Computed values

La2Al2Ge (Cmcm), (001) surface, ending in La2Al2Ge over La2Al2Ge by r2SCAN => WF 3.5 eV
Ba5Er2Al2ZrO13 (P63/mmc), (10-10) surface, ending in Al2O (out of Ba3Er2Al2O3) over half a plane of O, Ba3Er2O2 (out of Ba3Er2Al2O3) and 4 O, from the bulk band edges by r2SCAN (remark: 4f levels left out) => CBM depth below vacuum 1.5 eV
D024 Pd3Ti by r2SCAN => nearest-neighbour spacing d(Pd–Pd) 2.75 Å, nearest-neighbour Ti–Pd distance 2.75 Å
CuAu-ordered copper aluminum diselenide, vacancy-mediated copper self-diffusion, ion charge: 1, path: the easiest by r2SCAN+rVV10 on a learned potential's paths => migration barrier 0.62 eV